First-principles data

Formula  Symmetry  Case  Theory  Remark  Result
TlCO2H  -  (001) film, about 9 Å thick, with Se for the outermost O  HISS  -  computed smallest direct gap 3.258 eV
ordered MgSe₀.₅Te₀.₅  P3m1  -  r²SCAN  -  bulk modulus 43 GPa
Ta₃IrRh₂  P4/mmm  neutral rhodium on the tantalum site (next to 8 Rh and 4 Ta), 24-atom cell  r²SCAN  -  density of states within about 0.4 eV of the Fermi level 0.712 states/eV per atom
WMo3  Pm-3n  neutral W vacancy, 32-atom cell  r2SCAN+SOC  -  density of states within about 0.4 eV of the Fermi level 0.613 states/eV per atom
Ag₄Hg₂Ge₂TeS₃Se₄  P1  -  vdW-DF-cx  doubtful: it includes the strain energy of another functional's geometry  energy of mixing from Ag2HgGeS2Se2 and Ag2HgGeTe2Se2 in the C2 structure 8.312 meV/atom
Ti5NbAl6  Immm  (001) surface, 11.9 Å film  HSE  -  work function 4.07 eV
TaWNi12Ga2  I4/mmm  -  r²SCAN  -  energy of formation -0.26 eV per atom
Na5CuO2Te  P4/mmm  Sb substituting for Te, 1 in 4  r²SCAN  -  net spin moment of the cell 1 μB; largest spin moment on one atom 0.436 μB
Ru₄IrNiAl₄  P4mm  neutral iridium vacancy defect, 40-atom cell, from the pure elements  r²SCAN  -  defect formation energy 1.25 eV
NbTi₂SiC₄(11-20) slab  P3m1  8.1 Å film  GGA-PBEsol  -  density of states within about 0.2 eV of the Fermi level 0.376 states/eV per atom
rocksalt MgSe  Fm-3m  -  LAK  -  volume 20.8 Å³ per atom
LiScF4  I41/a  -  r2SCAN+rVV10  -  computed band gap 7.04 eV
YPdAs  P4/nmm  substitutional phosphorus impurity at the arsenic site, 1 in 8  LDA  -  density of states within about 0.4 eV of the Fermi level 0.161 states/eV per atom
BaSbAsP  Cm  -  PET-OMAD-S (machine-learned potential)  -  transverse speed of sound in a polycrystal 1.897 km/s; elastic Debye temperature 205.5 K
MoIr₆Ga  P4/mmm  -  PET-MAD-S 1.6 (machine-learned potential)  -  elastic constant C44 205.8 GPa; highest zone-centre vibration of the computed cell 214.9 cm⁻¹; Poisson's ratio (Hill average) 0.268; longitudinal speed of sound in a polycrystal 4.897 km/s; transverse speed of sound in a polycrystal 2.758 km/s; elastic Debye temperature 375.8 K
ZrIr2Pd  P4/mmm  neutral Pd vacancy, 32-atom cell, from the pure elements  r2SCAN+SOC  doubtful  defect formation energy 2.58 eV